First-principles data

PBEsol ΔSCF on r2SCAN+rVV10 geometries predicts that a surface Hf atom (bonded to 6 O, and to N of the adsorbate; 1.5 Å below the adsorbate-free surface's top heavy atom) beside the adsorbed product of the step O-H* + Ta(NMe2)5 → O-Ta(NMe2)4* + HNMe2 on OH-terminated amorphous HfO2 (6.7 OH nm⁻²) (θ = 0.84 nm⁻²) (remark: its lab check passed, but had no case like this; one small patch, and a learned potential made the glass; its calibration, in a metal, may not carry over; the product may have lower forms; less sure for a transition metal in a compound) has a core-level Hf 4f7/2 binding energy (from the vacuum level of the adsorbate-free surface, calibrated to one measured line) of 20.62 eV. GGA-PBEsol predicts that 4-atom Mn cluster on α-SiO2(101) (cristobalite) with a surface F density of 4.9 nm⁻² (non-reacted adsorption configuration) (remark: the same calculation in r2SCAN+rVV10 missed its lab check; rests on an intact structure that is metastable against reacting with the surface; the flat form isn't level) has an energy of the heaped or upright form less the flat-lying form of 0.70 eV. r²SCAN gives a Ga atom (neighbours O at 1.80, 1.84, 1.86 and 1.94 Å; nearest metal In at 3.11 Å; 3.66 Å from the defect) at an O vacancy (charge +2; the missing O was bonded to 4 In; nearest metals In at 1.8 Å, In at 2.3 Å, In at 2.5 Å, In at 2.8 Å and Ga at 3.5 Å) in amorphous ternary oxide containing indium and gallium in a mole ratio of 2 to 1 (remark: not checked against measurements; a learned potential made the glass; includes a lasting rearrangement of the glass; without the cell's charged background, about 0.2 eV higher per unit of positive charge; with the core hole its sign may differ) an initial-state Ga 1s binding-energy shift (relative to its element's mean in the defect-free film) of 0.28 eV and an initial-state Ga 1s binding-energy shift (relative to the same atom without the defect) of 0.45 eV. ωB97M-V/SMD//B3LYP-D4 predicts that the aqueous cleavage of the Sn-O bond of Sn(CH3)(OH)2-OSn(OH)2CH3 (a cluster model of a tin-oxo resist) by two HF (with 3 extra waters treated explicitly, 1 mol L⁻¹ preassembled etchant, metal first coordinates the incoming group) (remark: this method missed its lab check; includes the metal's uptake of water; the metal may hold too few waters; forms with a further bridge, which can be much lower, were left out) has a Gibbs energy of the product complex relative to the separated reactants (25 °C) of -62.9 kJ/mol. ωB97M-V/SMD//B3LYP-D4 gives the aqueous cleavage of the Mo-O bond of MoO2(OH)-OMoO2OH (a cluster model of MoO3) by HF2⁻ (3 further explicit waters, etchant at 1 mol/L, a path on which the metal first binds the new group) (remark: this method missed its lab check; a lower path may exist; the metal has fewer neighbors than in many solids, so may react far more easily than its film; the metal may hold too few waters; ωB97M-V's barriers on metals are below measured ones; forms with a further bridge, which can be much lower, were left out) a Gibbs energy barrier at 25 °C (largest rise from the reactants or any minimum reached first) of 26.0 kJ/mol and a log10 of the Eyring rate per bond in s⁻¹ (25 °C, 1 mol/L of etchant) of 8.2. G0W0@ωB97X-D3(BJ)//ωB97X-D3(BJ) predicts that gaseous Te(tBu) (name: (tert-butyl)tellurium) (remark: not checked against measurements) has a binding energy of occupied level 13 (counted from the highest, with levels of like energy grouped) of 19.7 eV, a binding energy of occupied level 14 (counted from the highest, with levels of like energy grouped) of 22.6 eV and a binding energy of occupied level 15 (counted from the highest, with levels of like energy grouped) of 25.6 eV. binary-encounter-Bethe (BEB) theory on G0W0 levels//ωB97X-D3(BJ) predicts that gaseous SnH2(NMe2) (name: (dimethylamido)dihydridotin) (remark: not checked against measurements) has an electron-impact ionization rate coefficient (Maxwellian electrons, kT = 2 eV) of 7.7e-16 m³/s, an electron-impact ionization rate coefficient (Maxwellian electrons, kT = 3 eV) of 4.7e-15 m³/s, an electron-impact ionization rate coefficient (Maxwellian electrons, kT = 5 eV) of 2.5e-14 m³/s and an electron-impact ionization rate coefficient (Maxwellian electrons, kT = 10 eV) of 1.1e-13 m³/s. ωB97X-D3(BJ) gives gaseous Fe(CO)3(thf)⁻ (doublet, anion of: tricarbonyl(tetrahydrofuran)iron) a zero-point energy of 3.894 eV. PBEsol ΔSCF on r2SCAN+rVV10 geometries predicts that a C atom (bonded to H, 2 C and Hf; one of 8 alike) of intact adsorbed Hf(MeCp)2Me(OMe) on Ru(0001), with a quarter layer of O in hcp hollows (2×2) (coverage 0.57 per nm²) (remark: not checked against measurements; at best metastable, as a reacted form is lower) has a core-level C 1s binding-energy shift (relative to C bonded to H, 2 C and Hf in gaseous Hf(MeCp)2Me(OMe), a mean over 8 such atoms, after adding the adsorbate-free surface's work function) of -0.08 eV. rev-vdW-DF2 gives Re/1H-NbS2 free-standing monolayer with one S2 double vacancy, both S atoms of a column removed (one Re atom) (remark: not checked against measurements) a barrier to pass through the sheet from where it lands of 2.04 eV. LDA on r2SCAN+rVV10 geometries predicts that a shorted capacitor of tetragonal (P4mm) KNbO3 (001) between TiN(001) electrodes (16 cation planes thick, ending in NbO2 below and KO above, rock-salt TiN strained to fit the film, started as one domain, polarized toward the top interface, polarity named as it started) (remark: not checked against measurements; the electrode is strained by up to 6.0%; the film split into two opposed domains, so its polarization and field are only means; carriers spilled into the film in r2SCAN+rVV10, so barriers and fields reflect a pinned band edge, not the interface; rough, as the potential in the film isn't linear) has an out-of-plane electric field in the film (negative if it opposes the polarization) of -1.0 MV/cm. RPBE at r2SCAN's lattice predicts that an As–H defect pair (As_B–H_i) in cubic BAs (F-43m) (charge state +1, C_3v symmetry) (remark: the cell may be too small) has a bond length H-As (at the defect, 64-site cell, one k-point) of 1.564 Å. r2SCAN+rVV10 on rev-vdW-DF2 geometries predicts that an ordered monolayer of the sulfonic acid C8H18O3S (R-SO3H → RSO3* + H*, R = octyl, H* on a surface anion) on bare α-Al2O3(1-102) (4.11 molecules per nm², 1 per cell) (remark: not checked against measurements) has a reaction energy per molecule (from the uncoated surface and the gas, negative if favourable) of -4.32 eV. rev-vdW-DF2//r2SCAN+rVV10 predicts that the reaction O-H* + AlCl3 → O-AlCl2* + HCl (first ligand exchange) on amorphous Ta2O5 surface with an OH density of 4.7 nm⁻² (lateral cell area of 1.27 nm²) (remark: not checked against measurements; one patch of a glass that a learned potential made; other bonds change too) has an adsorption energy before reaction (negative if bound) of -2.66 eV. ωB97X-D3(BJ) predicts that the vapor-phase ligand metathesis of NbI5 with SiH2Cl2 giving NbHI4 and SiHCl2I has a Nb-H distance (new bond in the first product) of 1.69 Å, a Nb-H Mayer bond order (new bond in the first product) of 0.92, a Hirshfeld charge on the Nb in the first product of 0.45 e, a Si-I distance (new bond in the second product) of 2.40 Å, a Si-I Mayer bond order (new bond in the second product) of 1.21 and a Hirshfeld charge on the Si in the second product of 0.30 e. HSE06 ΔSCF on r2SCAN+rVV10 geometries predicts that a Si atom (bonded to 3 C and Cl) of intact adsorbed SiMe3Cl on fluorinated hexagonal (wurtzite) ZnO(10-10) with a surface F density of 11.9 nm⁻² (θ = 0.75 nm⁻²) (remark: not checked against measurements; the surface is metastable, as it has a lower form; at best metastable, as a reacted form is lower; a bond of the surface opens) has a core-level Si 2p3/2 binding-energy shift (relative to Si bonded to 3 C and Cl in gaseous SiMe3Cl) of 1.02 eV.